Computed values

| crystal | system | theory | remark | result |
|---|---|---|---|---|
| CaMgSi2O6 (amorphous) | reaction Si-O + H2O → Si-OH + H-O of one molecule with one Si-O bond, for the bond with the lowest-energy transition state found | PBE0-D3(BJ) on r2SCAN+rVV10 geometries | barely checked against measurements; a learned potential made the glass; probably about 0.2 eV too low, to judge by coupled cluster on molecules; the search is unsure in glasses with a metal; includes the molecule's move from another atom, where it may react more easily | activation energy relative to the molecule's lowest-energy state next to the bond 0.43 eV |
| amorphous mixed oxide of indium, gallium and zinc in the atomic proportions 4:1:1 | In atom (bonded to 6 O; 3.13 Å from the defect) at an O vacancy holding two H (charge 0; as two H on metals; the missing O was bonded to 3 In and 1 Ga; nearest metals In at 2.2 Å, In at 2.2 Å, In at 2.2 Å, Ga at 2.3 Å and In at 3.1 Å) | HSE06 on r2SCAN geometries | such values missed their lab check, which had only other elements; a learned potential made the glass | C_Q(¹¹⁵In) 133 MHz |
| wurtzite GaN | O_N–N_i pair, ground-state configuration in each charge state | HSE | not checked against measurements | defect relaxation volume for q = 0 10.4 Å³; slope of the defect formation energy versus biaxial strain in the (001) plane (tensile positive) for charge state 0 -105 meV/%; strain sensitivity of the defect formation energy under [100] uniaxial tensile stress, signed minimum over orientations (q = 0) -54 meV/%; dE_f/dε for uniaxial stress ∥ [100] (ε > 0 in tension, q = 0, max. over orientations) 1 meV/% |
| Al vacancy on the Al-terminated C15-Al2Sc(111) surface | most stable bulk-truncated termination | r²SCAN | not checked against measurements | attempt frequency (Vineyard) 22 THz; absolute value of the imaginary phonon frequency of the saddle-point configuration 1.9 THz |
| pseudomorphic titanium on a bare WC (0001) surface terminated by tungsten | - | GGA-PBEsol | the same calculation in r2SCAN+rVV10 missed its lab check on wetting | layer 1 addition energy per atom, relative to the equilibrium bulk metal (negative: wets) -0.32 eV; layer 2 addition energy per atom, relative to the equilibrium bulk metal -0.02 eV; layer 3 addition energy per atom, relative to the equilibrium bulk metal 0.05 eV; areal energy cost of depositing the first monolayer from the bulk metal (negative if favorable) -0.70 J/m^2; adsorption energy per atom of the first monolayer, free-atom reference (positive = exothermic) 6.14 eV |
| atomic F adsorbed on Al-terminated γ-TiAl(110) | - | rev-vdW-DF2 | this method missed its lab check | energy of adsorption (negative = exothermic) -5.36 eV; formation energy ΔEf with respect to gaseous HF and H2 -1.47 eV |
| an isolated pair of neutral H and As atoms | lowest electronic state found, spin-unrestricted | scalar-relativistic r2SCAN | - | mean-square total spin ⟨S²⟩ at a distance of 0.25 Å 2.01; mean-square total spin ⟨S²⟩ at a distance of 0.3 Å 2.01; mean-square total spin ⟨S²⟩ at a distance of 0.35 Å 2.01; mean-square total spin ⟨S²⟩ at a distance of 0.4 Å 2.01; mean-square total spin ⟨S²⟩ at a distance of 0.45 Å 2.01; mean-square total spin ⟨S²⟩ at a distance of 0.5 Å 2.01 |
| β-Si3N4 | As_Si defect, orientationally averaged, 1×10²⁰ cm⁻³ defects in the -1 charge state, As displaced on relaxation into an interstitial–vacancy-like pair, without phonon–carrier scattering | HSE06 (partly with r2SCAN force constants) + T-matrix and Boltzmann transport | the same calculation in r2SCAN missed its lab check on dopants that give free carriers; the defect's scattering is probably a little low; may not be converged in the phonon mesh; this method makes the pure crystal's conductivity far too high | thermal resistivity increment ΔW (300 K) 7.3 m K/kW |
| 3C-GaP | V_P defect, charge +2, spin 1/2, about C3v symmetry, nucleus: Ga with 3 P at 2.31 Å, with the most spin, mean of 3 alike | DD-PBE0 on HSE06 geometries | this charge is never the stable one; the isotropic part lacks core polarization | isotropic hf interaction constant a of ⁶⁹Ga 62.7 MHz; dipolar hyperfine coupling T(⁶⁹Ga) (A∥ = A_iso + 2T) 29.8 MHz |
| an isolated pair of neutral Mn and La atoms | lowest electronic state found | scalar-relativistic r2SCAN | - | energy of the HOMO with the atoms 0.3 Å apart -4.07 eV; energy of the HOMO with the atoms 0.35 Å apart -5.92 eV; energy of the HOMO with the atoms 0.4 Å apart -6.51 eV; energy of the HOMO with the atoms 0.45 Å apart -2.10 eV; energy of the HOMO with the atoms 0.5 Å apart -2.21 eV; energy of the HOMO with the atoms 0.6 Å apart -2.81 eV |
| the reaction CHCCH* + O* → CHCC* + OH* on Mo(111) | - | r2SCAN+rVV10//rev-vdW-DF2 | the same calculation in rev-vdW-DF2 missed its lab check | transition-state energy relative to the separately adsorbed reactants 1.27 eV |
| amorphous InGaZnO4 of low density (5.53 g/cm³) | O atom (bonded to 1 In and 2 Ga; 2.97 Å from the defect) at interstitial H (charge +1; as a hydroxyl; nearest metals In at 2.6 Å, Zn at 2.7 Å, In at 2.8 Å, Ga at 3.0 Å and In at 3.1 Å) | r²SCAN | such values missed their lab check; a learned potential made the glass | electric quadrupole coupling constant C_Q of the O-17 nucleus 5.96 MHz; EFG tensor asymmetry 0.47 |